Al4GeO8 (C2/m) by HSE06 hybrid DFT -> net magnetic moment 0.00 μB per atom
LiAlSi2P4 (I-4, #82) by r2SCAN+rVV10 -> net magnetic moment 0.00 μB per atom
Cu3MoAsSe3 (Cm, #8) by r2SCAN meta-GGA -> net magnetic moment 0.00 μB per atom
KInO2 (R-3m, #166) by r2SCANh -> net magnetic moment 0.00 μB per atom
CoAuO2 (P63/mmc) by r2SCAN meta-GGA -> net magnetic moment 0.00 μB per atom
Zn2AsCl (P41212, #92) by r2SCAN+rVV10 -> net magnetic moment 0.00 μB per atom
YNb2Al4 (I4/mmm, #139) by r2SCAN meta-GGA -> net magnetic moment 0.00 μB per atom
Sr6Cr2Ge3WO18 (P-3m1, #164) by r2SCAN meta-GGA -> net magnetic moment 0.00 μB per atom